First-principles data

formula; space group; theory; remark; ΔEf [eV/atom]
BaSbO3; P-1; GGA-PBEsol; -; -2.10
WNbSi; Fmmm; r²SCAN+SOC; -; -0.38
Mo2CrSi; Ama2; MACE-MPA-0 (machine-learned potential); -; -0.27
W2NbTiN4; Amm2; SG4; -; -1.00
Sn3TiS3Se5; P3m1; rSCAN; doubtful: it includes the strain energy of another functional's geometry; -0.65
MoTaCSe2; P3m1; HSE06+D3(BJ); -; -0.63
GaAl3P2Bi2; R3m; N12; -; 0.02
RhIrW2; Pmm2; mBEEF; -; -0.27
FeSn4; I4/mmm; HSE; -; 0.33
AlZn2Au3; Cmmm; PBEsol+D3(BJ); doubtful: it includes the strain energy of another functional's geometry; -0.28
Pt3SrSi2; P6/mmm; optB88-vdW; -; -0.80
Al2Ga2N3As; Pmm2; r²SCAN; -; -0.72
Ba2LaVO6; Fm-3m; r²SCAN; -; -3.15
AlCaF6; Fm-3m; LDA; -; -3.47
PbZrO4; I41md; r²SCAN+rVV10; doubtful: it includes the strain energy of another functional's geometry; -2.39
IrV; P21/m; GGA-PBEsol; -; -0.47
SnAu4Mg; F-43m; OFR2; -; -0.11
NbTiN2; Pmm2; HSE; doubtful: it includes the strain energy of another functional's geometry; -1.34
MgHg2Pb2S5; Imm2; HSE; -; -0.53
Hf2N2Te; Immm; PET-MAD-S 1.6 (machine-learned potential); -; -1.68
In2ZnGeN4; I-42m; r²SCAN; -; -0.17
Mn2Mg2SeTe3; P-4m2; PET-OMat-S (machine-learned potential); not the ground state; -0.55
PtSiP2; P-4m2; LDA; -; -0.35
lithium aluminum selenide; I-42d; PET-OMat-S+D3(BJ) (machine-learned potential); -; -1.08
Al4NbLu; F-43m; MACE-MPA-0 (machine-learned potential); -; -0.40
BaSrMg3O5; Imm2; GGA-PBEsol; -; -2.59
Al3Zr3Si2C4; P-3m1; LDA; doubtful: it includes the strain energy of another functional's geometry; -0.30
NaLi2TaO4; C2/m; SevenNet-l3i5 (machine-learned potential); -; -2.35
MgBa3Se4; Pm-3m; PET-OMAD-S (machine-learned potential); -; -1.67
Pt2YMg; Fm-3m; LDA; -; -1.00
SnGe3Si8; P3m1; rev-vdW-DF2; doubtful: it includes the strain energy of another functional's geometry; 0.07
magnesium hexafluorotitanate; Fm-3m; RPA@r²SCAN; -; -3.60